First-principles data

At the HSE level, Ca<sub>3</sub>MoN<sub>3</sub> (calcium molybdenum nitride) (space group Cmcm) shows a computed minimum vertical gap between the valence and conduction bands of 0.68 eV.
At the HSE level, stannous carbonate (SnCO<sub>3</sub>) (space group Pnma) shows a computed minimum vertical gap between the valence and conduction bands of 4.44 eV, a bandgap calculated with spin–orbit coupling (SOC) of 3.66 eV and a computed minimum vertical band gap in the presence of SOC of 4.41 eV.